We ran PBEsol on rhombohedral ZrSiC2 in R3m, #160 (biaxially strained by +1.2% in the (0001) plane) (remark: without LO-TO splitting) and found that its highest zone-center phonon is 758 cm-1.

We ran PBE on a freestanding sheet of SnTiS4 (+3% equibiaxial in-plane strain) (remark: without LO-TO splitting) and found that its highest zone-center phonon is 327 cm-1.

We ran rev-vdW-DF2 on rhombohedral AlScN2 in R-3m, #166 (remark: without LO-TO splitting) and found that its highest zone-center phonon is 683 cm-1.

We ran PET-OMat-S (machine-learned potential) on Mg2PdAg in P4/mmm (+3.6% biaxial strain in the (110) plane) (remark: without LO-TO splitting) and found that its highest zone-center phonon is 248 cm-1.